First-principles data

crystal & system & functional & remark & lower bound on the uptake rate on W(110) relative to that on Si3N4 at 400 °C, as log10 & lower bound on the uptake rate on W(110) relative to that on Si3N4 at 550 °C, as log10 & upper end of the range of log10(rate on W(110) / rate on Si3N4) for uptake at 400 °C & upper end of the range of log10(rate on W(110) / rate on Si3N4) for uptake at 550 °C \\
\hline
clean W(110) vs. a-Si3N4, σ(NH2) = 4.3 nm⁻², σ(NH) = 4.3 nm⁻² & initial uptake of MoCl5 after the inhibitor benzaldehyde (100 Pa; a full layer wherever it stays), precursor partial pressure 10 Pa & transition-state theory on rev-vdW-DF2//r2SCAN+rVV10 (no better than guessing on published processes) & this method missed its lab check on sticking probabilities; first steps on ideal surfaces, not a film's selectivity; one patch of a glass that a learned potential made; the limits are for a further step that takes 1 s or no time; the slab has a lower form; this approach missed its lab check on selectivity; uptake on Si3N4 may be too high; uptake on W(110) may be too high & -3.8 & -6.4 & -0.1 & 0.0 \\